Computed values

r²SCAN+rVV10 gives the reaction O-H* + Ga(acac)3 → O-Ga(acac)2* + Hacac (first ligand exchange) on hydroxylated β-Ga2O3(010) surface (5.8 terminal OH nm⁻², 5.8 bridging OH nm⁻²) (1.37 nm² simulation cell) a d_Ga-O (new bond, final state) of 1.83 angstrom.
r²SCAN+rVV10 gives the reaction GaMe3 → GaMe2* + Me* (dissociative adsorption) on bare monoclinic ZrO2(-111) (1.33 nm² cell) a d_Ga–O (newly formed bond, final state) of 1.91 angstrom and a d_C–Zr (newly formed bond, final state) of 2.26 angstrom.